Calculations on Mn4 cluster adsorbed on clean AlN(10-10) (no reaction with the surface) with r2SCAN+rVV10 (remark: this method missed its lab check; its magnetic state differs between methods; the flat form isn't level) yield an energy of the heaped or upright form less the flat-lying form of 0.82 eV.

With DFT (r2SCAN), we obtain for Re on Ti's site at the I2 stacking fault on (0001) in Ti (P63/mmc) (remark: not checked against measurements; a lower structure may be missing) a segregation energy (on the site nearest the fault plane, negative if bound) of -0.178 eV.